a tetragonal CuInS2(101)/trigonal MgAl2C2(10-11) junction was studied in r²SCAN+rVV10 with HSE06 band edges, where its barrier height for holes going from CuInS2 to MgAl2C2 equals -0.728 eV and its barrier height for electrons going from MgAl2C2 to CuInS2 equals -2.07 eV.
Within r²SCAN+rVV10 with HSE06 band edges, cubic ScPd3(110) deposited on trigonal SrMg2As2(0001) (remark: this method failed a lab check: a barrier's change between two metals on one substrate) is found to have an n-type Schottky barrier of 1.12 eV and a p-type Schottky barrier of 0.741 eV.
a film of orthorhombic BaBr2(001) on cubic GeTe(100) was studied in r²SCAN+rVV10, where its work of separation equals 0.347 J m-2, its shortest interatomic distance across the interface equals 3.06 Å and its interfacial dipole energy equals -0.0523 eV.
a film of cubic ScPt3(100) on cubic CaS(100), coincidence cell 2 was studied in r²SCAN+rVV10, where its shortest interatomic distance across the interface equals 2.43 Å and its interfacial dipole energy equals 2.06 eV.
Within r²SCAN+rVV10 with HSE06 band edges, body-centered cubic Ta(110) deposited on tetragonal CuInS2(101) (remark: this method failed a lab check: a barrier's change between two metals on one substrate) is found to have an n-type Schottky barrier of 0.255 eV and a p-type Schottky barrier of 0.933 eV.
Cmcm Gd3NbO7(010) on I-4 Cu2ZnSnS4(001) was studied in r²SCAN+rVV10 with HSE06 band edges (remark: 4f levels left out), where its barrier height for holes going from Gd3NbO7 to Cu2ZnSnS4 equals -3.15 eV and its barrier height for electrons going from Cu2ZnSnS4 to Gd3NbO7 equals -0.216 eV.
Pnnm CuSe2(001) on Cmcm CaTi2O4(010), fit 3 was studied in r²SCAN+rVV10, where its work of separation equals 2.34 J m-2, its shortest interatomic distance across the interface equals 2.39 Å and its Φ(CuSe2) − Φ(CaTi2O4) equals 1.22 eV.
Fm-3m Na2Se(111) on R-3c Ga2O3(0001) was studied in r²SCAN+rVV10 with HSE06 band edges, where its barrier height for holes going from Na2Se to Ga2O3 equals 0.487 eV and its barrier height for electrons going from Ga2O3 to Na2Se equals -1.20 eV.
Within r²SCAN+rVV10, a film of body-centered cubic Nb(110) on cubic CeO2(110) (remark: this method failed a lab check: work of separation) is found to have a work of separation of 2.53 J m-2.
an orthorhombic Ba5Sb4(100)/cubic RuTe2(100) junction was studied in r²SCAN+rVV10 with HSE06 band edges, where its barrier height for holes going from Ba5Sb4 to RuTe2 equals 0.738 eV and its barrier height for electrons going from RuTe2 to Ba5Sb4 equals 0.751 eV.
C2/m BaBiO3(001) on Imma Zn2SnO4(011) [spinel (111)], fit 4 was studied in r²SCAN+rVV10, where its work of separation equals 1.49 J m-2, its shortest interatomic distance across the interface equals 1.91 Å and its interfacial dipole energy equals -3.32 eV.
Within r²SCAN+rVV10, a film of monoclinic Pd5B2(11-1) on hexagonal MnSb(10-10) is found to have a work of separation of 2.17 J m-2, a shortest interatomic distance across the interface of 2.09 Å and a Φ(Pd5B2) − Φ(MnSb) of 0.201 eV.